First-principles data

- Eu3Rh4Si16 (space group I4/mmm): PBE+U mean atomic volume 18 Å3/atom
- W2AlN (space group P63/mmc), -1% biaxial strain in the (11-20) plane: PET-OMat-S (machine-learned potential) mean atomic volume 13 Å3/atom
- ordered Ge0.5Si0.5O2 (space group P21, No. 4), +1% [100] uniaxial strain: r²SCAN mean atomic volume 16 Å3/atom
- GaAl2F9 (space group P4/mmm): GGA-PBEsol mean atomic volume 13 Å3/atom